Within r2SCAN, Ho₂Ac(OH)₉ (space group P6₃/m) (remark: 4f moments left out) is found to have a magnetic moment of 0.00 Bohr magnetons per atom.
Rb3LaIrO6 (space group R-3c) was studied in PBEsol, where its magnetic moment equals 0.00 Bohr magnetons per atom.
Within r2SCAN, Sc₇SiS₅ (space group Cmcm) is found to have a magnetic moment of 0.00 Bohr magnetons per atom.
Within r2SCAN, MnPd4Cd3 (space group P21/m) is found to have a magnetic moment of 0.00 Bohr magnetons per atom.
SnIrCl₅ (space group P2₁) was studied in r2SCAN, where its magnetic moment equals 0.00 Bohr magnetons per atom.
Ca₉Sc₂O₁₂ (space group P3̄m1) was studied in HSE06, where its magnetic moment equals 0.00 Bohr magnetons per atom.
In3SeS4 (space group Cm) was studied in r2SCAN, where its magnetic moment equals 0.00 Bohr magnetons per atom.
MoC (space group I4₁md) was studied in LDA, where its magnetic moment equals 0.00 Bohr magnetons per atom.
Within PBEsol, Pt₂ZrAl (space group P6₃/mmc) is found to have a magnetic moment of 0.00 Bohr magnetons per atom.
GdIn₇Se₂₀ (space group P2₁) was studied in r2SCAN+rVV10 (remark: the magnetic order is undecided), where its magnetic moment equals 0.25 Bohr magnetons per atom.
Within PBE0, LiBa₇Ca₈(O₂)₁₆ (space group P1) (remark: the magnetic order is undecided) is found to have a magnetic moment of 0.02 Bohr magnetons per atom.
Sc₂Fe₃Co (space group R3̄m) was studied in r2SCAN, where its magnetic moment equals 1.13 Bohr magnetons per atom.
Within r2SCAN, Mn3Fe3Ga2 (space group Pmmm) is found to have a magnetic moment of 0.00 Bohr magnetons per atom.
Ti₅GeC₂N₂ (space group R3̄m) was studied in r2SCAN, where its magnetic moment equals 0.00 Bohr magnetons per atom.
HfCl₂ (space group P6₃/mmc) was studied in r2SCAN+D4, where its magnetic moment equals 0.00 Bohr magnetons per atom.
Within rev-vdW-DF2, Bi₂Se₂S (space group P3̄c1) is found to have a magnetic moment of 0.00 Bohr magnetons per atom.
Within HSE06, Sr2ScGaSe5 (space group Cmc21) is found to have a magnetic moment of 0.00 Bohr magnetons per atom.
MnN (space group P4) was studied in r2SCAN, where its magnetic moment equals 0.06 Bohr magnetons per atom.
Within r2SCAN+rVV10, Nb₁₄Sn₃Bi₂ (space group P4mm) is found to have a magnetic moment of 0.00 Bohr magnetons per atom.
Within r2SCAN+rVV10, K₂Cd₂AsI₃ (space group P4̄m2) is found to have a magnetic moment of 0.00 Bohr magnetons per atom.
Within r2SCAN, LiCu4Cd6Ga5S16 (space group P2) is found to have a magnetic moment of 0.00 Bohr magnetons per atom.
Within r2SCAN, Y₂Ge₃ (space group Fmmm) is found to have a magnetic moment of 0.00 Bohr magnetons per atom.
K₃NaNi₄Si₄O₁₄ (space group P312) was studied in r2SCAN+U, where its magnetic moment equals 0.00 Bohr magnetons per atom.
Within r2SCAN+rVV10, Ba₅Sc₂NbO₉Br₂ (space group P4mm) is found to have a magnetic moment of 0.00 Bohr magnetons per atom.